Calculated properties

Compound	Symmetry	Case	Method	Remark	vF (Fermi-surface average) [×10⁵ m/s]
BaPtP	P213, no. 198	r²SCAN geometry	r²SCAN	-	3.11
TlCu4Se3	P4/mmm	r2SCAN structure	GGA-PBEsol	-	3.71
Y3Pd2Si3	Cmcm, no. 63	crystal structure from r²SCAN, cell edges a, b, c in order of increasing length	r²SCAN	-	4.43
pyrite-type OsO2	-	r²SCAN geometry	r²SCAN	-	3.13
Li5In4	P-3m1	r2SCAN structure	r²SCAN + SOC	-	9.94
Hf5Rh2In4	Pbam, no. 55	r2SCAN-optimized geometry with lattice parameters c < a < b	r²SCAN	-	5.33
TaRuB	Pmma	r2SCAN structure, axes b < c < a	HSE	-	4.62
rock-salt ScS	Fm-3m	r2SCAN structure	HSE	-	9.33
ZrMoSi	Pnma	r2SCAN structure, axes b < a < c	GGA-PBEsol	-	3.63
Y2Ir3Ge5	Ibam, no. 72	r2SCAN-optimized geometry with lattice parameters c < a < b	r²SCAN	-	4.00
CsCl-type Mg0.5Hg0.5	-	r²SCAN geometry	GGA-PBEsol	-	15.3
RhP3	Im-3	r2SCAN structure	r²SCAN	its Fermi surface is small, so slight doping could change this greatly	3.97